DFT results

Task: estimate the r2SCAN result for a (001)-oriented film of MgRuO4 (approximately 8 Å in thickness, {101}-oriented in the parent tetragonal frame, selenium in place of the outermost oxygen).
Answer: computed E_g 0.00 eV

Q: What does PBEsol give for the (001) surface plane of tetragonal Sc2TiMnSi2 (space group P-4m2) (film 14.1 angstroms in thickness)?
A: The computed E_g is 0.00 eV.

Task: estimate the optB88-vdW result for Sc2Pt4AlSi (space group Amm2).
Answer: computed E_g 0.00 eV

Task: estimate the PBEsol result for the (100) surface of Sc2ZrIn (space group I-4m2) (4.3 Å film).
Answer: computed E_g 0.00 eV

Q: What does HSE06 give for orthorhombic Cu2AlTeSe2 (space group Cmc2_1)?
A: The computed E_g is 0.00 eV.

Task: estimate the HISS result for the (100) surface of Hf4RuRh3 (space group I4/mmm) (4.5 Å film).
Answer: computed E_g 0.00 eV

Task: estimate the HSE06 result for the (100) surface plane of tetragonal Ni5Ga2Si (space group I4/mmm) (film 7.3 angstroms in thickness).
Answer: computed E_g 0.00 eV

Q: What does HSE03 give for a (10-11)-oriented film of Zr3O2 (about 12 Å thick, with hafnium in place of the outermost zirconium)?
A: The computed E_g is 0.00 eV.

Q: What does HSEsol give for the (001) surface plane of triclinic Ni2SeTe2 (space group P-1) (film 5.0 angstroms in thickness)?
A: The computed E_g is 0.00 eV.

Task: estimate the TASK result for monoclinic As2Se3 (space group C2/m).
Answer: computed E_g 1.14 eV
In experiments on As2Se3 (amorphous), the optical gap is 1.76 eV (298 K, Tauc gap).

Task: estimate the HISS result for tetragonal CaAu2In2 (space group I4/mmm).
Answer: computed E_g 0.00 eV

Q: What does optB88-vdW give for rhombohedral YRhAl4Ge2 (space group R-3m)?
A: The computed E_g is 0.00 eV.

Task: estimate the r2SCAN result for rhombohedral Na3WO3F3 (space group R3).
Answer: computed E_g 4.95 eV

Task: estimate the optPBE-vdW result for the (101) surface plane of tetragonal RhCo2 (space group P4/nmm) (film 10.0 angstroms in thickness).
Answer: computed E_g 0.00 eV

Q: What does HSE06 give for MoIr5 (space group C2/m)?
A: The computed E_g is 0.00 eV.

Task: estimate the PBEsol result for Ba2Mg2AsPO (space group Cmcm).
Answer: computed E_g 0.27 eV